Within DFT-r2SCAN, YTi2Ir2 in I4/mmm is found to have a calculated band gap Eg of 0.00 eV. Zr3NbAl2C2 in P3m1 (at the lattice parameters of Zr3NbIn2C2) was studied in DFT-r2SCAN, where its elastic tensor component C33 equals 186.8 GPa, its elastic tensor component C44 equals 87.07 GPa, its ν (Hill average) equals 0.175, its polycrystalline longitudinal elastic wave velocity vl equals 6.465 km/s, its shear sound speed (polycrystalline) equals 4.057 km/s and its Debye temperature from elastic constants equals 510.4 K. Within LC-ωPBE, ZnTiF6 (zinc hexafluorotitanate) in Fm-3m is found to have a calculated smallest valence-to-conduction band gap at the same k-point of 12.34 eV. Within vdW-DF2, PbClI in C2/m is found to have a direction-averaged hole mass mh (harmonic mean) of 1.488 m0.